Formula, Space group, System, Functional, Remark, Result
uncovered (0001) face of ruthenium, -, "Ga atom (in C2H6Ga; bonded to 2 C, and to 3 Ru of the surface) of the adsorbed product of the step GaMe3 → GaMe2* + Me*, adsorbed at an areal density of 0.99/nm²", RPBE ΔSCF on r2SCAN+rVV10 geometries, "its lab check passed, but had no case like this; its calibration, in a metal, may not carry over; the product may have lower forms", "Ga 2p3/2 core-level binding energy (CLBE, Fermi-level reference, aligned to one measured peak) 1116.03 eV"
alpha′-Ag3In, Pm-3m, r2SCAN structure, r2SCAN + spin-orbit coupling + Boltzmann transport with a constant mean free path, not checked against measurements, "transverse ordinary magnetoresistance Δρ/ρ0 (three-axis mean, B × mean free path = 100 T·nm) 1.4 %; transverse ordinary magnetoresistance Δρ/ρ0 (three-axis mean, B × mean free path = 1000 T·nm) 38 %; orbital magnetoresistance with field parallel to current (average of three axes, B times mean free path = 100 T nm) 1.0 %; orbital magnetoresistance with field parallel to current (average of three axes, B times mean free path = 1000 T nm) 25 %"
wurtzite ZnO, P63mc, "Ti on Zn's site, charge +2, no free-carrier scattering, 1e20 defects/cm³, averaged over directions", PBEsol (partly with r2SCAN force constants) + T-matrix and Boltzmann transport, the same calculation in r2SCAN missed its lab check on dopants that give free carriers; the defect's scattering is probably a little low, phonon thermal conductivity at 300 K with mean free paths limited to 20 nm by boundary scattering 8.74 W m-1 K-1; phonon thermal conductivity at 300 K with mean free paths limited to 100 nm by boundary scattering 16.2 W m-1 K-1; phonon thermal conductivity at 300 K with mean free paths limited to 1000 nm by boundary scattering 26.3 W m-1 K-1
diniobium nitride, "P-31m, No. 162", Ag_i, DFT (r2SCAN), not checked against measurements, solution energy of Ag relative to bulk Ag 6.68 eV
amorphous oxide with a metal composition of In:Ga:Zn = 5:1:3, -, "O atom (bonded to 2 In and 2 Zn at 1.99 to 2.20 Å), pristine structure from quench run 3", HSE06 on r2SCAN geometries, such values missed their lab check; a learned potential made the glass, ¹⁷O quadrupolar coupling constant C_Q -1.73 MHz
polar orthorhombic ZrO2 (space group Pca2_1) with 3.12% of the cations replaced by Sc and 3.12% by Ta, -, "σ = 0, Zr30ScTaO64 SQS (one configuration), monodomain, direction 1 = longest axis, direction 3 = +P defined from the fluorite structure", r2SCAN+rVV10, not checked against measurements, elastic tensor component C44 88 GPa; elastic tensor component C55 89 GPa; elastic tensor component C66 126 GPa
product complex of the gas-phase ligand exchange Ti(CH3)2Cp2 + AlH3 → TiH(CH3)Cp2 + AlH2(CH3), -, multiplicity: singlet, ωB97M-V//ωB97X-D3(BJ), not checked against measurements, enthalpy change from the free reactants at 298 K -118.7 kJ mol⁻¹
Al2O3 on GaN(0001), -, "O vacancy (charge +2; 0.8 Å into the amorphous Al2O3 from the interface at the Ga face (0001) of GaN; nearest its centre are O at 1.5 Å, Al at 1.8 Å and O at 1.9 Å) in a stack", PBEsol on HSE06 geometries, atoms' shifts narrowly missed their lab check; one small model of the interface; the glass has partly ordered; includes a wider rearrangement of the stack, "defect-induced initial-state O 1s CLS of a single atom at 2.9 Å from the centre of the defect 0.40 eV; defect-induced O 1s BE shift without final-state effects (one atom 3.0 Å from the defect center, lower signed value of the 2 site types there) 0.75 eV; defect-induced chemical shift of the oxygen 1s binding energy (initial state, one atom, higher-valued of 2 environments at 3.0 Å from the defect centre) 1.11 eV; defect-induced initial-state N 1s CLS of a single atom at 3.0 Å from the centre of the defect 1.05 eV; defect-induced initial-state Ga 2p CLS of a single atom at 3.1 Å from the centre of the defect 1.32 eV; defect-induced initial-state O 1s CLS of a single atom at 3.2 Å from the centre of the defect 0.99 eV"
β-silicon nitride, -, "V_Si–V_N pair, nitrogen site having 3 silicon neighbours, mean distance 1.73 Å, excess of spin-up over spin-down worth 1 μB at charge 0 and 0 μB at charge -1, charge -1 relaxed to a metastable form", HISS, such values missed their lab check, emission bandwidth at 0 K for electron capture by a center of charge 0 0.66 eV; photoluminescence linewidth at 0 K for recombination of a valence-band hole with the defect in charge state -1 0.60 eV
isolated neutral H–N diatomic system, -, "lowest-lying state found, measured from the free-atom dissociation limit", scalar-relativistic ωB97M-V, not checked against measurements, interaction potential at an internuclear distance of 0.25 Å 140.2 eV; interaction potential at an internuclear distance of 0.3 Å 94.62 eV; interaction potential at an internuclear distance of 0.35 Å 64.47 eV; interaction potential at an internuclear distance of 0.4 Å 43.91 eV; interaction potential at an internuclear distance of 0.45 Å 29.63 eV; interaction potential at an internuclear distance of 0.5 Å 19.58 eV
θ-Al2O3, C2/m, "interstitial H, charge 0, spin 1/2, about Cs symmetry, nucleus: O with 3 Al at 1.77 to 1.87 Å, 2.21 Å from the atom with the most spin, mean of 2 alike", r2SCAN on HSE06 geometries, this charge is never the stable one, ¹⁷O quadrupole coupling constant 2.76 MHz; spin density integrated over the atom's Voronoi cell 0.042 electrons
bare (100) face of TiN, -, "reaction Ru(EtCp)(dmpd) → Ru(EtCp)* + dmpd* (Ru(EtCp)(dmpd) = (2,4-dimethylpentadienyl)(ethylcyclopentadienyl)ruthenium) at a full inhibitor layer of ethanol (bound by EtOH → C2H5O* + ½ H2; 6.7 per nm²), less one molecule per cell,, 1.78 nm² periodic slab, gas held at 10 Pa", transition-state theory on r2SCAN+rVV10, "not checked against measurements; from a constrained structure, not a true saddle; the final products' energy is unknown; with estimated vibrations", "log10(net TOF / s⁻¹) at 150 °C, without competing reactions -66.3; log10(net TOF / s⁻¹) at 250 °C, without competing reactions -53.9; log10(net TOF / s⁻¹) at 350 °C, without competing reactions -45.5"